First-principles data

Task: estimate the GW (G0W0 from PBE) result for galena (PbS).
Answer: calculated smallest direct gap 0.786 eV
Experiment gives it a smallest direct gap of 0.41 eV (rocksalt, 300 K).

Q: What does rev-vdW-DF2 give for Cl4Sn (P2/c, no. 13)?
A: The calculated smallest direct gap is 1.859 eV.